rhombohedral Mn4Si3Ge [R3], arsenic dopant on a silicon site, 8.33% As / GGA-PBEsol / lattice constant a: 6.377 Å / lattice constant c: 7.882 Å / mean distance from the doped site to its 13 nearest neighbours: 2.618 Å / change in volume per atom: 0.634 %
orthorhombic LiHS [Ama2], neutral native hydrogen interstitial, 48-atom cell, from the pure elements / MACE-MPA-0+D3(BJ) (machine-learned potential) (remark: doubtful: it relaxed to a cell whose proportions differ from the given one's by over 8%) / defect formation energy: 1.3 eV
cubic NbFeSb (niobium iron antimonide) [F-43m], neutral antisite niobium on the antimony sublattice, 24-atom cell / GGA-PBEsol / mean outward shift of the defect site's first shell of neighbours: -0.095 Å / largest shift of a host atom: 0.095 Å
zinc-blende CdO(110), 5.4 Å film / PBE+SOC / ionization potential: 5.3 eV
YNbO4 [P21], (100) surface, 10.4 Å film / GGA-PBE / ionization potential: 6.8 eV
tetragonal Sr4As2O(100) [I4/mmm], 9.7 Å film / GGA-PBE / calculated smallest direct gap: 0.498 eV
tetragonal HfTiO4 (hafnium titanium oxide) [I-4m2] / HSE (remark: doubtful: it includes the strain energy of another functional's geometry) / energy of mixing from TiO2 and HfO2 in the I41/amd structure: 26.53 meV/atom
cubic SrPbTi2O6 (strontium lead titanium oxide) [Fm-3m] / WC (remark: doubtful: it includes the strain energy of another functional's geometry) / energy of mixing from SrTiO3 and PbTiO3 in the Pm-3m structure: -0.640 meV/atom
orthorhombic intermetallic Ru3Pt(100) [Imm2], 6.8 Å film / r²SCAN / work function: 4.8 eV
Ni2TlS2 [I4/mmm], (101) surface, 10.7 Å film / GGA-PBEsol / work function: 4.9 eV
monoclinic GeSi5 [Cm], neutral silicon vacancy (site 4 of 10), 36-atom cell / r²SCAN / mean outward shift of the defect site's first shell of neighbours: -0.216 Å / largest shift of a host atom: 0.397 Å
monoclinic GaAlAsSb [Pm], neutral aluminum vacancy (site 2 of 4), 32-atom cell / GGA-PBEsol / mean outward shift of the defect site's first shell of neighbours: -0.328 Å / largest shift of a host atom: 0.376 Å
monoclinic MgCd2Co3O6 (magnesium cadmium cobalt oxide) [Cm] / GGA-PBE / density: 5.404 g/cm³ / mean distance to the nearest neighbour: 2.002 Å / lattice constant a: 12.21 Å / lattice constant b: 3.361 Å / lattice constant c: 8.080 Å / β of the conventional cell: 104.6 °
andalusite (Al2SiO5) / SevenNet-0+D3(BJ) (machine-learned potential) / energy of formation: -3.0 eV per atom [measured: formation enthalpy = -2589.9 kJ/mol, or -3.3553 eV/atom (andalusite, 298.15 K)]
rhombohedral AgP2BiSe6 [R-3], isolated sheet, 1 layer / r²SCAN+D3(BJ) / cleavage energy: 0.3 J/m²
monoclinic Hf2TiSe3Te3 [Cm], isolated sheet, 1 layer / PBE+D3(BJ) / work function: 4.9 eV